Simulation summary

## Nb5W3 (110) surface in P4/mmm, thickness t = 6.8 Å
r2SCAN results
γ_surf: 2.8 J/m2

## ordered Sn0.25Ge0.25Si3.5C in Pm
PET-OMat-S (machine-learned potential) results
Hill-averaged shear modulus GH: 63.94 GPa
Young's modulus E in the Hill approximation: 157.8 GPa
frequency of the highest optical mode at Γ in the computed cell: 732.9 cm^-1
mixing energy relative to GeSi7C2 and SnSi7C2 in the R3m structure: -2.026 meV atom⁻¹
νH: 0.234
Vickers hardness (empirical model): 9.655 GPa

## Sc6HfZr in Pmm2
r2SCAN results
average DOS within approximately ±0.4 eV of the Fermi level: 1.449 states/eV per atom
Hill-averaged shear modulus GH: 35.97 GPa
Young's modulus E in the Hill approximation: 91.36 GPa
mixing energy relative to Sc3Zr and Sc3Hf in the Pmmn structure: 0.437 meV atom⁻¹
νH: 0.270
longitudinal sound velocity vl (polycrystalline): 4.955 km s⁻¹

## Al6Rh5Ru (001) surface in Immm, thickness t = 18.9 Å
LDA results
E_vac − EF: 5.0 eV

## Ba3NbO9Ti2 in P-3m1, neutral Va_O (next to 1 Nb and 1 Ti), 30 atoms/cell
r2SCAN results
average outward displacement of the defect's nearest neighbors: 0.119 Å
maximum host-atom displacement: 0.130 Å

## AuLi2Sn2 (001) surface in I41/amd, thickness t = 19.6 Å
r2SCAN results
E_vac − EF: 3.9 eV

## hexagonal B2Hf (10-11) surface, thickness t = 6.4 Å
HSE03 results
calculated VBM–CBM gap: 0.0 eV
measured: bulk B2Hf (P6/mmm): band gap = 0 eV (a metal, no gap)

## Ga8Ru3Y3 in C2/m, Fe_Ru (4-fold site), 1 out of 6
PBEsol results
substitution energy: 0.6 eV

## L10 VIr in P4/mmm, (101) surface, 13.1 Å film
LDA results
E_vac − EF: 4.4 eV

## IrO2 in P42/mnm, Te_Ir, 1 out of 16
N12 results
remark: doubtful: it includes the strain energy of another functional's geometry
substitution energy: 0.4 eV

## Mg3Pd2AuGa3 in P-62m, Cu substituting for Mg, 1 in 9
r2SCAN results
average DOS within approximately ±0.4 eV of the Fermi level: 0.310 states/eV per atom

## GeSeSn2Te3 in Cm
PBEsol results
average DOS within approximately ±0.4 eV of the Fermi level: 0.383 states/eV per atom
Hill-averaged shear modulus GH: 14.71 GPa
Young's modulus E in the Hill approximation: 38.73 GPa
frequency of the highest optical mode at Γ in the computed cell: 184.0 cm^-1
mixing energy relative to Sn2GeTe4 and Sn2GeSe4 in the C2/m structure: 0.158 meV atom⁻¹
νH: 0.317

## CaNbO6Sr2 in P21/c, neutral Va_O (site 1 of 3), 40 atoms/cell
WC results
average DOS within approximately ±0.4 eV of the Fermi level: 0.730 states/eV per atom

## AuBiO2 in P21/m
OFR2 results
remark: doubtful: it includes the strain energy of another functional's geometry
E_form: -0.8 eV/atom

## TiMo2RuN4 in P-3m1, (11-20) surface, 7.1 Å film
r2SCAN+D3(BJ)-ATM results
calculated VBM–CBM gap: 0.0 eV

## Sb3Sc10Sn3 in P-62m, neutral Va_Sn, 32-atom host supercell, chemical potentials taken from the elemental phases
LDA results
remark: doubtful: it includes the strain energy of another functional's geometry
formation energy: 3.9 eV

## ISeTl3 in P63/mmc, neutral Va_Se, 30 atoms/cell
HSE06 results
remark: doubtful: the k-points may have missed a band edge, or a crossing of bands
calculated energy separation between the highest filled and lowest empty states: 0.754 eV

## Pb3Yb (111) surface in Pm-3m, thickness t = 8.3 Å
r2SCAN+SOC results
remark: doubtful: it includes the strain energy of another functional's geometry
γ_surf: 0.5 J/m2

## Hg2S5SeZn4 in P3m1, neutral Va_Zn (site 2 of 4), 36 atoms/cell
r2SCAN results
calculated largest gap near EF: 0.984 eV
calculated energy separation between the highest filled and lowest empty states: 0.000 eV

## CrKO2 (11-20) surface in P63/mmc, thickness t = 7.6 Å
r2SCAN results
remark: not the ground state
maximum site-projected spin moment: 2.622 μ_B

## Hf2TiNi4Ge4 in Immm, neutral Ge vacancy (9-fold site), 33-atom cell
r2SCAN results
average DOS within approximately ±0.4 eV of the Fermi level: 0.411 states/eV per atom

## CsCo2P2 in I4/mmm, (100) surface, 3.6 Å film
PBEsol+DMFT results
largest persistent d-electron local moment in the paramagnet: 0.320 μ_B
instantaneous d-shell moment (maximum over sites): 1.435 μ_B
quasiparticle mass enhancement: 1.475

## Al5Co4Ni in P4/mmm
HSE06 results
average DOS within approximately ±0.2 eV of the Fermi level: 0.282 states/eV per atom

## B-Nb2O5 in C2/c, Pt_Nb, 1 out of 8
r2SCAN+rVV10 results
cell spin magnetic moment: 1 μ_B
maximum site-projected spin moment: 0.619 μ_B